Calculated properties

compound & symmetry & system & theory & remark & result \\
\hline
Nb$_4$AlGeC$_2$ (11$\bar{2}$0) & P$\bar{6}$m2, #187 & 6.3-Å-thick slab & rev-vdW-DF2 & doubtful & DOS within ~0.2 eV of E$_F$ 0.607 states/eV per atom \\
Pd6SnSb2 & P-62m & (10-10) surface, 6.4 Å film & r²SCAN & - & DOS within ~0.2 eV of E$_F$ 0.500 states/eV per atom \\
CrIr$_2$ & - & thin (001)-oriented layer, t$_{film}$ ≈ 8 Å, surface ∥ parent {0001}_hex & PBEsol & - & DOS within ~0.2 eV of E$_F$ 1.141 states/eV per atom \\
Hf$_2$S$_3$ & R$\bar{3}$, #148 & - & HISS & - & DOS within ~0.2 eV of E$_F$ 0.260 states/eV per atom \\
SnAs (10$\bar{1}$0) & P6$_3$/mmc, #194 & 3.4-Å-thick slab & PBEsol+D3(BJ) & - & DOS within ~0.2 eV of E$_F$ 0.579 states/eV per atom \\
La$_2$Ru$_2$Al & Immm, #71 & - & MVS & - & DOS within ~0.2 eV of E$_F$ 0.614 states/eV per atom \\
Zr$_2$Ag$_4$Zn$_3$ (0 0 1) & Fmmm, #69 & 20.1-Å-thick slab & r²SCAN & - & DOS within ~0.2 eV of E$_F$ 0.538 states/eV per atom \\
Au$_3$Sn$_2$ (0 1 0) & Fdd2, #43 & 7.0-Å-thick slab & r²SCAN & doubtful & DOS within ~0.2 eV of E$_F$ 0.438 states/eV per atom \\
HfTaAg (1 1 0) & P4/nmm, #129 & 14.4-Å-thick slab & MS-PBEl & - & DOS within ~0.2 eV of E$_F$ 0.867 states/eV per atom \\
Nb$_2$Ru$_3$Al & P4/mmm, #123 & - & r²SCAN & - & DOS within ~0.2 eV of E$_F$ 0.764 states/eV per atom \\
PdV$_2$Te$_6$ & C2/m, #12 & 2D sheet, thickness 1 layer & HSE06+D3(BJ) & - & DOS within ~0.2 eV of E$_F$ 0.319 states/eV per atom; electron spin polarization in an energy window around E$_F$ 29.50 %; largest local magnetic moment (spin contribution) 1.958 Bohr magnetons \\
B2 DyAl & - & - & BEEF-vdW & - & DOS within ~0.2 eV of E$_F$ 4.539 states/eV per atom; average Fermi velocity 0.775 10⁵ m/s; electron spin polarization in an energy window around E$_F$ -89.45 %; largest local magnetic moment (spin contribution) 4.538 Bohr magnetons \\
La$_6$CN$_2$ (1 1 0) & P$\bar{1}$, #2 & 9.2-Å-thick slab & HSE06 & - & DOS within ~0.2 eV of E$_F$ 0.716 states/eV per atom \\
YSc$_3$Ni$_4$ (10$\bar{1}$0) & R$\bar{3}$m, #166 & 3.8-Å-thick slab & r²SCAN & - & DOS within ~0.2 eV of E$_F$ 0.759 states/eV per atom \\
CoNi$_2$ & Immm, #71 & - & MS-B86bl & - & DOS within ~0.2 eV of E$_F$ 0.772 states/eV per atom; average Fermi velocity 3.618 10⁵ m/s; electron spin polarization in an energy window around E$_F$ -62.05 %; largest local magnetic moment (spin contribution) 1.870 Bohr magnetons \\
CrPtNi3 & C2/m & (010) surface, 3.6 Å film & PBEsol & - & DOS within ~0.2 eV of E$_F$ 1.765 states/eV per atom \\